According to DFT (PBEsol), the band of the rock of CH3 bonded to Si (the highest in wavenumber of 3 such; 2 modes per cell) at the reacting site after the step O-H* + SiMe3(OMe) → O-SiMe2(OMe)* + CH4 on amorphous SiO2 with 4.1 OH per nm² (1.5 nm² cell) (remark: not checked against measurements; one small patch, and a learned potential made the glass; the product may have lower forms) has an infrared band strength per cell for out-of-plane polarisation of 45 km/mol.